crystal	symmetry	system	theory	remark	result
stage-1 LiC₆	-	(101̄0) surface, slab thickness = 14.9 Å	PBE	doubtful: it includes the strain energy of another functional's geometry	surface energy 3.82 J/m2
TiZrCN	#160	Si_C, on 1 of 7 sublattice sites	PET-OMAD-S (machine-learned potential)	-	substitution energy 3.13 eV
WN	P63mc	(10-10) surface, 5.1 Å film	r2SCAN	-	density of states within about 0.4 eV of the Fermi level 0.750 states/eV per atom
sodium tetrathiostannate	#114	(001) surface, slab thickness = 6.9 Å	PBE	-	electron affinity 3.43 eV